DFT results

According to B2GP-PLYP-D3(BJ)//ωB97X-D3(BJ), the gas-phase dissociation MnCp(C2H4)(CO)2 → Mn(C2H4)(CO)2 + Cp (remark: not checked against measurements; the double hybrid and the other functionals disagree; spin-contaminated) has a bond dissociation energy at 0 K of 5.15 eV.
At the DFT-PBEsol level, Ni_i diffusion in fluorite CaF2 (path: the lowest for long-range travel, charge +2) (remark: a rival form or path lies close; not checked against measurements) shows a migration volume (positive if pressure raises the barrier) of 12.2 Å³.
According to PBE0-D3(BJ)//ωB97X-D3(BJ), the reactant complex of the gas-phase protolysis Rh(hfac)(CO)2 + N2H4 → Rh(NH2NH)(CO)2 + Hhfac (singlet; Hhfac: hexafluoroacetylacetone (enol), hfac: hexafluoroacetylacetonate) (remark: not checked against measurements) has an enthalpy at 298 K relative to the separated reactants of -31.0 kJ/mol.
According to ωB97X-D3(BJ), the entrance-channel complex of the gas-phase Al(C2H5)3 + F → Al(C2H4)(C2H5)2 + HF abstraction (doublet) has a C-H distance (bond that the reaction breaks) of 1.10 Å, a C-H Mayer bond order (bond that the reaction breaks) of 0.96, a F-H distance (bond that the reaction forms) of 2.88 Å and a F-H Mayer bond order (bond that the reaction forms) of 0.00.
At the DFT-r2SCAN level, a Si-on-N antisite defect paired with a substitutional Mg impurity at the Si site in β-Si3N4 in #176 (in its lowest form at each charge) (remark: not checked against measurements) shows a relaxation volume (charge 0) of 7.2 Å³.
At the transition-state theory on r²SCAN+rVV10 level, a single Mn adatom on Ru(0001) under 3% of biaxial compression (remark: not checked against measurements; only a scale, as the barrier is under 3 kT) shows a rate per path of hopping in the easiest direction (250 °C) of 1.5e+11 s⁻¹ and a rate per path of hopping in the easiest direction (400 °C) of 2.7e+11 s⁻¹.
According to LC-ωPBE-D3(BJ)/SMD//B3LYP-D4, Si–Ge oxidation by ClO⁻(aq) in SiGe modeled as the SiH3-GeH3 cluster (3 further explicit waters, etchant at 1 mol/L, one-step oxidation) (remark: this method missed its lab check; the change with temperature is unreliable; only the oxidant's O transfer was searched, and its Cl transfer may be much faster; ωB97M-V's barriers for Ge and SiGe are far above those from measured etch rates) has a log10 of the Eyring rate per bond in s⁻¹ (80 °C, 1 mol/L of etchant) of -1.1.
According to DFT-HSE06, a substitutional Mg impurity at the Hf site in HfO2 (hafnium oxide) in #29 (net spin 0 μB at charge 0 and 1 μB at charge -1) (remark: one charge is never the lowest (negative U); such energies were too low in their lab check) has a vertical emission energy if radiative (electron capture at charge 0) of 0.14 eV and a vertical photoionization energy (hole release from charge 0) of 5.95 eV.
At the PBEsol ΔSCF on r²SCAN+rVV10 geometries level, a surface Si atom (bonded to 2 Si and 4 Ti, and to Ti of the adsorbate; 0.1 Å below the adsorbate-free surface's top heavy atom) beside reacted Ti(NEtMe)4 (split into C9H24N3Ti (on Si and Ti) and C3H8N (on Ti)) on pristine C54 TiSi2(001) (coverage 0.64 per nm²) (remark: its lab check passed, but had no case like this; the thin slab distorts; the surface is metastable, as it has a lower form; other products may be lower) shows a core-level Si 2p3/2 binding energy (from the Fermi level, calibrated to one measured line) of 99.15 eV and a core-level Si 2p3/2 binding-energy shift (relative to the substrate's own line) of -0.01 eV.
At the HSE06 (partly with r²SCAN force constants) + T-matrix and Boltzmann transport level, a substitutional Pt impurity at the Ga site in wurtzite GaN (charge -1, 2 unpaired electrons, no free-carrier scattering, averaged over directions) (remark: the same calculation in r2SCAN missed its lab check on dopants that give free carriers; the defect's scattering is probably a little low; leaves out scattering by the defect's spin or reorientation) shows a threshold defect concentration (lowering the lattice thermal conductivity at 300 K by 10%) of 9e+17 cm⁻³ and a threshold defect concentration (lowering the lattice thermal conductivity at 300 K by 50%) of 2.5e+19 cm⁻³.
At the DFT-HSE06 level, the O interstitial in ordered AlSb0.125As0.875 in #216 (an ordered alloy) shows a distance from the O atom to its nearest neighbour, Al (charge +1) of 1.81 Å, a distance from the O atom to its nearest neighbour, Al (charge 0) of 1.92 Å, a distance from the O atom to its nearest neighbour, Al (charge -1) of 1.92 Å and a distance from the O atom to its nearest neighbour, Al (charge -2) of 1.97 Å.
At the HSE06 on r²SCAN geometries level, a Ga atom (bonded to 4 O at 1.85 to 1.92 Å) in amorphous ternary oxide containing gallium and zinc in a mole ratio of 5 to 1 (defect-free, quenched sample 8) (remark: such values missed their lab check; a learned potential made the glass) shows a quadrupole coupling C_Q of ⁷¹Ga of 10.2 MHz.
According to RPBE on r²SCAN geometries, a substitutional Bi impurity at the Hf site in HfB2 (hafnium boride) in #191 (remark: not checked against measurements; may not be converged with the cell's size) has a solution energy (against bulk Bi and bulk Hf) of 8.48 eV.
At the DFT-PBEsol level, the band of the antisymmetric C-H stretch of CH3 bonded to N (2 modes per cell) at the reacting site after the step O-HfCl3* + Me2NNH2 → O-HfCl2(NHNMe2)* + HCl (earlier: HfCl4 binds at O-H and loses Cl as HCl) on low-cristobalite SiO2(101) (single-silanol coverage: 4.9 nm⁻²) (1.6 nm² cell) (remark: such values missed their lab check in r2SCAN+rVV10; the product may have lower forms) shows a harmonic wavenumber (intensity-weighted mean) of 3073 cm-1.
At the HSE06 on r²SCAN geometries level, a Zn atom (bonded to 4 O at 1.94 to 2.04 Å) in amorphous ternary oxide containing indium and zinc in a mole ratio of 1 to 2 (defect-free, quenched sample 3) (remark: such values missed their lab check; a learned potential made the glass) shows a quadrupole coupling C_Q of ⁶⁷Zn of 35.3 MHz.
At the harmonic transition-state theory on rev-vdW-DF2 level, the reaction Ru(acac)2(CO)2* → Ru(acac)(CO)2* + acac* on Al/Ru-terminated RuAl(110) (acac: acetylacetonate) (remark: this method missed its lab check on barriers; DFT didn't follow the whole path) shows a log10 of the forward rate constant in s⁻¹ (200 °C) of 6.0, a log10 of the forward rate constant in s⁻¹ (300 °C) of 7.3, a log10 of the forward rate constant in s⁻¹ (400 °C) of 8.2, a log10 of the backward rate constant in s⁻¹ (300 °C, per site at unit coverages) of -7.1 and a log10 of the reaction probability per collision from the gas (300 °C) of 0.0.